Calculated properties

Task: estimate the r2SCAN result for ordered scheelite-type bismuth iron molybdate.
Answer: largest atomic moment 3.74 μB, magnetisation 0.00 T and lead of parallel spins over the best other order -6 meV per magnetic atom

Q: What does revTPSS give for Co$_{3}$CuN (space group Pm-3m)?
A: The largest atomic moment is 1.37 μB, the magnetisation is 1.02 T, the size of the spin polarisation at Fermi level is 61 % and the lead of parallel spins over the best other order is 53 meV per magnetic atom.

Task: estimate the r2SCAN result for TiTaMo (space group P4/nmm) (remark: the magnetic order is undecided).
Answer: largest atomic moment 0.31 μB, magnetisation 0.00 T, size of the spin polarisation at Fermi level 0.00 % and lead of parallel spins over the best other order -3 meV per magnetic atom

Task: estimate the r2SCAN result for Ti3AlO (space group Pm-3m) (remark: the magnetic order is undecided).
Answer: largest atomic moment 0.28 μB, magnetisation 0.24 T, size of the spin polarisation at Fermi level 31 % and lead of parallel spins over the best other order 2 meV per magnetic atom